Calculated properties

With BEEF-vdW, we obtain for the (10-10) surface of MgSn5 (P-62m) (19.7 Å film) a work function of 4.2 eV.
Calculations on the (11-20) Ba3Sr surface (P-6m2, #187) (6.4 Å film) with rev-vdW-DF2 yield a work function of 2.5 eV.